{"compound": "Ba2InBiO6", "space_group": "Fm-3m", "method": "r²SCAN", "lattice parameter a [Å]": 8.476, "crystal density [g cm⁻³]": 7.575, "mean NN distance [Å]": 2.280}
{"compound": "MnFe2Al", "space_group": "P4/mmm", "method": "r²SCAN", "remark": "doubtful", "minimum optical phonon frequency ω_min at the Γ point (imaginary modes negative) [cm^-1]": 224.1}
{"compound": "LiSnCl3 (lithium trichlorostannate)", "space_group": "Pm", "method": "r²SCAN", "volume per atom [Å³ per atom]": 28.0}
{"compound": "In6Te2Se3S", "space_group": "P3m1", "method": "TASK", "harmonic mean of the directional hole effective masses [mₑ]": 0.295}
{"compound": "Nb2Mo3Se10", "space_group": "Cm", "method": "rVV10", "theoretical VBM–CBM gap [eV]": 0.00}
{"compound": "CaYAu2Sn2", "space_group": "P-3m1", "method": "PBEsol", "remark": "without LO-TO splitting", "maximum zone-center phonon frequency (no LO-TO splitting) [cm^-1]": 201}
{"compound": "PbCd3SeTe3", "space_group": "Pmm2", "system": "+1% biaxial strain in the (001) plane, other dimensions held", "method": "r²SCAN", "electron effective mass [mₑ]": 0.27}
{"compound": "rhombohedral perovskite LaCuO3", "system": "ε_[11-20] = +1%, uniaxial", "method": "PET-MAD-S 1.6 (machine-learned potential)", "elastic strain energy [meV/atom]": 0.507, "uniaxial tensile stress (negative in compression) [GPa]": 1.476}